Calculated properties

second transition state in the aqueous cleavage of the B-O bond of [B(OH)3-OSiH3]⁻ (a cluster model of borosilicate glass) by HF, 3 further explicit waters, etchant at 1 mol/L, dissociative path; at this point: B-F forms; B3LYP-D4/C-PCM; r(B–O_leaving) 3.582 Å; modulus of the imaginary frequency ωi 232 cm-1; length of the partially formed B-F bond 1.894 Å; bond angle between the attacking and departing groups 42 deg
second intermediate in the aqueous cleavage of the B-O bond of BF2-OSi(OH)3 (a cluster model of borosilicate glass) by two HF, 3 further explicit waters, etchant at 1 mol/L, its parts already together, associative path; at this point: adduct; B3LYP-D4/C-PCM; r(B–O_leaving) 1.531 Å